When Ga₄SnSb₂S [I4̄2m] is calculated with PET-OMAD-S (machine-learned potential), the volume is 26.5 Å³ per atom. When PtAu [Pmmn] is calculated with MACE-MPA-0 (machine-learned potential), the volume is 16.8 Å³ per atom.